{"formula": "clean (100) surface of TiN", "case": "bis(ethylcyclopentadienyl)ruthenium adsorbed on a full inhibitor layer of p-toluidine (bound by toluidine → C7H8N* + ½ H2; 5.6 per nm²), less one molecule per cell,, 1.78 nm² supercell", "xc": "transition-state theory on rev-vdW-DF2//r²SCAN+rVV10", "remark": "not checked against measurements; with estimated vibrations", "log10(k_des/s⁻¹) for molecular desorption at 150 °C": 11.8}
{"formula": "bare Ru(0001)", "case": "triethylaluminium adsorbed on a full inhibitor layer of butanethiol (bound by BuSH → C4H9S* + ½ H2; 5.7 per nm²), less one molecule per cell,, 1.57 nm² cell", "xc": "transition-state theory on optB88-vdW//r²SCAN+rVV10", "remark": "not checked against measurements; with estimated vibrations", "log10(k_des/s⁻¹) for molecular desorption at 150 °C": 10.8, "log10(k_des/s⁻¹) for molecular desorption at 250 °C": 12.1, "log10(k_des/s⁻¹) for molecular desorption at 350 °C": 13.0}
{"formula": "amorphous SiO2 with 4.1 OH per nm²", "case": "MoO2Cl2 adsorbed on a full inhibitor layer of (dimethylamino)dimethyl(octyl)silane (bound by SiMe2(nOct)(NMe2) + H* → SiC10H23* + C2H7N; 2.8 per nm²), less one molecule per cell,, 1.45 nm² cell", "xc": "transition-state theory on optB88-vdW//r²SCAN+rVV10", "remark": "not checked against measurements; one patch of a glass that a learned potential made; the reference layer relaxed to a lower form; the slab has a lower form; with estimated vibrations", "log10(k_des/s⁻¹) for molecular desorption at 250 °C": 11.2, "log10(k_des/s⁻¹) for molecular desorption at 400 °C": 12.8}
{"formula": "bare Cu(111)", "case": "tricarbonyl(1,3-cyclohexadiene)ruthenium adsorbed on a full inhibitor layer of acetic acid (bound by AcOH → C2H3O2* + ½ H2; 6.7 per nm²), less one molecule per cell,, 1.48 nm² cell", "xc": "transition-state theory on rev-vdW-DF2//r²SCAN+rVV10", "remark": "not checked against measurements; with estimated vibrations", "log10(k_des/s⁻¹) for molecular desorption at 150 °C": 12.9}